According to HSE06, hafnium tungstate in C2/m has a calculated band gap of 4.88 eV.
At the derived from HSE06, and from the study of a defect (r2SCAN, against HSE06's band edges) level, a substitutional Na impurity at the Ca site in Ca4Sr4Ba4H5F19 in P-42m shows a distance of the dopant's acceptor level from the nearer band edge of 2.34 eV.
At the HSE06 level, NiZnB2O5 in P-1 shows a calculated least direct gap of 5.57 eV, a density of 4.37 g/cm³ and an energy above competing phases of 41 meV/atom.
At the r²SCAN level, Hf5CN4 in R-3m shows a shear modulus of 177 GPa and a Young's modulus of 437 GPa.
According to r2SCAN+rVV10, RhEr2Si3 in P63/mmc has a density of 7.88 g/cm³, an energy above competing phases of -31 meV/atom and a states at Fermi level of 0.25 per eV per atom.
According to r²SCAN, Cd10GdNaO8S4 in P1 has a bulk modulus of 69 GPa.
At the r2SCAN, against HSE06's band edges level, H in an interstitial position in barium dititanate in C2 shows a defect's donor level, below the conduction-band bottom of 0.20 eV, a defect's deepest level, from the nearer band edge of 0.20 eV and a formation energy of interstitial H⁺ at the valence-band top, from H2 gas of -2.09 eV.
According to r²SCAN, a (0001)-oriented Rh4PbO8 surface in R-3m has a work function of 4.48 eV.